{"formula": "trigonal WSiC2", "sg": "P3m1, #156", "xc": "r2SCAN", "density [g/cm³]": 8.421, "mean distance to the nearest neighbour [Å]": 1.933, "lattice constant a [Å]": 3.101, "lattice constant c [Å]": 5.586, "mean distance from the Si site to its 4 nearest neighbours [Å]": 1.895}
{"formula": "trigonal SrMg2Sb2", "sg": "P-3m1, #164", "xc": "PBEsol", "density [g/cm³]": 4.247, "mean distance to the nearest neighbour [Å]": 2.962, "lattice constant a [Å]": 4.700, "lattice constant c [Å]": 7.760, "mean distance from the Mg site to its 4 nearest neighbours [Å]": 2.874, "measured": "density 4.2 g/cm³ (Al2CaSi2 type, X-ray density), a = 4.7, c = 7.83 Å (Al2CaSi2 type, X-ray diffraction)"}
{"formula": "orthorhombic Mg2H3F", "sg": "Imma, #74", "xc": "PBEsol", "density [g/cm³]": 1.897, "mean distance to the nearest neighbour [Å]": 1.935, "lattice constant a [Å]": 6.060, "lattice constant b [Å]": 6.325, "lattice constant c [Å]": 6.454, "mean distance from F to its 3 nearest neighbours [Å]": 1.985}
{"formula": "trigonal PdCuSn2", "sg": "P-3m1, #164", "xc": "PBEsol", "density [g/cm³]": 8.908, "mean distance to the nearest neighbour [Å]": 2.659, "lattice constant a [Å]": 4.076, "lattice constant c [Å]": 5.278, "mean distance from the Pd site to its 8 nearest neighbours [Å]": 2.698}